| crystal | symmetry | method | result |
|---|---|---|---|
| magnesium nickel iridium oxide Mg2NiIrO6 | R3 | r²SCAN+U | ΔEf -1.78 eV per atom |
| cerium neptunium oxide CeNp3O8 | Cmmm | r2SCAN meta-GGA | D_calc 10.16 g/cm^3; decomposition energy (negative if stable) -3 meV/atom; cohesion energy 7.02 eV per atom |
| NiF3 (nickel trifluoride) | P312 | r²SCAN+U | largest local moment 1.71 Bohr magnetons; saturation magnetic polarisation Js 0.00 T; E(lowest non-FM order) − E(FM) -5 meV per magnetic atom |
| potassium molybdenum fluoride KMoF4 | Cmcm | r2SCAN meta-GGA | largest local moment 1.65 Bohr magnetons; saturation magnetic polarisation Js 0.00 T; E(lowest non-FM order) − E(FM) -60 meV per magnetic atom |